Simulation summary

With r²SCAN, we obtain for the (110) surface of Fe3Ir5 (Cmmm) a surface energy of 2.59 J/m2. With r²SCAN, we obtain for NaRu2O4 (100) (Pnma, No. 62) a surface energy of 1.14 J/m2. Calculations on Ba3Al3N5 (P-1, No. 2) with HSE yield a formation energy of -1.02 eV/atom. With r²SCAN, we obtain for Zn3SeS2 (Cc, No. 9) a volume of 20.6 Å³/atom. Calculations on vanadium trifluoride (VF3) (R-3c, No. 167) with r²SCAN+rVV10 yield a density of 3.75 g/cm³, an energy above competing phases of -127 meV/atom and a cohesive energy of 5.20 eV/atom. Measurements on it find a density of 3.363 g/cm³ (292 K) and a cohesive energy of 5.09 eV per atom (heats of formation). Calculations on Lu4GaS3 (I4/mmm) with r²SCAN+rVV10 yield a bulk modulus of 92 GPa. Calculations on MgCN2 (R-3m) with r²SCAN yield a formation energy of -0.76 eV/atom. Measurements on it find a formation enthalpy of -60.3 kcal/mol, or -0.654 eV/atom (298 K). Calculations on CaAl2Se4 (Cccm, No. 66) with r²SCAN+U ΔSCF, scaled to measurement yield an estimated energy of Ce³⁺'s lowest 4f-5d absorption of 3.02 eV. With GGA-PBEsol, we obtain for La5Ge3 (P63/mcm, No. 193) a density of 6.50 g/cm³, an energy above competing phases of 44 meV/atom and a states at Fermi level of 1.36 per eV per atom. With r²SCAN, we obtain for La4Co2Sn5 (001) (Amm2, No. 38) (remark: on the La side of (001), with the saddle 0.20 eV below the gas) a barrier to splitting gaseous H2O in r2SCAN of 0.00 eV. Calculations on Zn3BeS4 (R3m, No. 160) with r²SCAN yield a density of 3.78 g/cm³, an energy above competing phases of 36 meV/atom and a cohesive energy of 3.50 eV/atom. With r²SCAN, we obtain for MnAl2 (I4/mmm, No. 139) a density of 4.27 g/cm³ and a cohesive energy of 3.69 eV/atom. Calculations on Sr8Y3Cu8GaNb4O32 (Imm2) with r²SCAN yield a formation energy of -2.53 eV/atom. Calculations on Ta4NiAl (210) (P4/nbm, No. 125) (ISPIN = 1) with r²SCAN yield a work function of 4.02 eV. With r²SCAN, we obtain for EuIn2 (P63/mmc) a largest atomic moment of 6.90 μB, a magnetisation of 0.97 T, a size of the spin polarisation at Fermi level of 58 % and a lead of parallel spins over the best other order of 4 meV per magnetic atom. Calculations on Ti7AgAl24 (P4/mmm, No. 123) (compare: mixture) with DFT-LDA yield a volume in LDA of 15.23 Å³ per atom and a formation energy in LDA of -0.354 eV per atom.